Computed values

crystal; symmetry; case; functional; remark; average electron effective mass [m0]; experimental value
Sn3SiO8; R-3; -; revPBE; -; 0.18; -
ordered Mg0.5Cd0.5S; R3m; +2% (0001) biaxial strain, out-of-plane dimension fixed; DFT (PBE); -; 0.19; -
PbSnHf2O6; P4/mmm; -; revTPSS; doubtful; 0.25; -
ordered Sn0.5Ge0.5Se2; I-4; +1.5% biaxial strain parallel to (001); MS2; -; 0.31; -
Sc5AlN6; C2/m; -; vdW-DF; doubtful: the gap is so narrow that the bands may be inverted; 0.24; -
2H delafossite AuAlO2; -; -1% biaxial strain parallel to (0001); DFT (PBEsol); -; 0.52; -
InGaAlAs3; Cm; -; PBEsol+D3; -; 0.05; -
barium oxide (BaO); P4/nmm; -; r2SCAN meta-GGA; -; 0.79; BaO (phase not stated): electron mass 0.86 m_e (500 to 700 K, polaron, Hall mobility)
BaPbZr2O6; Pmm2; -; DFT (PBEsol); -; 0.61; -
MgGeO2; Pm; -; rev-vdW-DF2; -; 0.39; -
In3AlB2N6; P31m; -; DFT (PBE); -; 0.15; -
ordered Ge0.5Si2.5N4; I-4; +0.8% biaxial strain parallel to (001); GFN1-xTB (tight binding); -; 0.93; -
MgZn3Se2Te2; P3m1; +2.4% biaxial strain parallel to (0001); DFT (PBEsol); -; 0.14; -
magnesium sulfate (MgSO4); Cmcm; -1.5% (001) biaxial strain, out-of-plane dimension fixed; DFT (PBEsol); -; 0.50; -
InScAlN3; P21; -; r2SCAN meta-GGA; -; 0.45; -
rock-salt magnesium sulfide; -; +1.5% biaxial strain parallel to (111); TASK; -; 0.39; -
LiSbTe2; C2; -; DFT-LDA; doubtful: the gap is so narrow that the bands may be inverted; 0.18; -
PbSrF4; R-3m; -; DFT (PBEsol); -; 0.59; -
SnF2Br2; Cmmm; +1.2% biaxial strain parallel to (010); DFT-LDA; -; 0.40; -
ordered Ge0.75Si0.25O2; Cmmm; +1.5% biaxial strain parallel to (001); TASK; -; 0.33; -
CdSnO2; P4/nmm; -; r²SCAN+D3(BJ); -; 0.46; -
In4Ga4P5As3; Cm; -; PBE+D3(BJ); -; 0.05; -
manganese(II) iodide (MnI2); -; 2D form, uniaxial Δa/a_0 = +1%, with a the shortest lattice vector; DFT (PBEsol); doubtful; 0.96; -
zinc germanium nitride (ZnGeN2); R-3m; -; DFT (PBE); -; 0.43; -
Sr2InTaO6; P4/mmm; -; DFT (PBEsol); doubtful; 0.44; -
AlGaO3; R-3; -3% biaxial strain in the (0001) plane; DFT (PBEsol); -; 0.34; -
Sr2OCl2; Cmmm; -; r2SCAN meta-GGA; -; 0.62; -
Mg4AlNbO8; I-4; -; DFT (PBE); -; 0.43; -
InSi2TaO8; I-4m2; -; DFT (PBE); -; 1.48; -
CdAl2Se2Te2; C2; -; DFT (PBEsol); -; 0.19; -
Cu2InAlSe4; P-3m1; -; DFT (PBE); -; 0.13; -
Ba2SnZrO6; P4/mmm; -; DFT (PBEsol); -; 0.39; -